We ran HSE06 on La2MoO10Se2 (P-1, No. 2) and found that its calculated minimum direct energy gap is 4.62 eV and its calculated Eg^SOC is 4.59 eV.
When CsCl5 (C2/m) is calculated with HSE06, the calculated minimum direct energy gap is 3.60 eV and the calculated Eg^SOC is 3.50 eV.
When AgGeBO4 (I-4) is calculated with r2SCAN, the calculated minimum direct energy gap is 2.73 eV.
We ran r2SCAN+rVV10 on C30H30N2O16Y2 (P-1, No. 2) and found that its calculated minimum direct energy gap is 3.49 eV.
We ran r2SCAN+U+rVV10 on PdMnTlCl6 (P1, No. 1) and found that its calculated minimum direct energy gap is 0.67 eV and its calculated Eg^SOC is 0.50 eV.
When Y2CeRb2S6 (C2/m, No. 12) is calculated with HSE06, the calculated minimum direct energy gap is 2.60 eV and the calculated Eg^SOC is 2.49 eV.
We ran HSE06 on Ra3Cm2MoO9 (P-3m1, No. 164) and found that its calculated minimum direct energy gap is 2.56 eV and its calculated Eg^SOC is 2.08 eV.
When CuCs2Cl7 (I4/mmm, No. 139) is calculated with HSE06, the calculated minimum direct energy gap is 1.77 eV and the calculated Eg^SOC is 1.76 eV.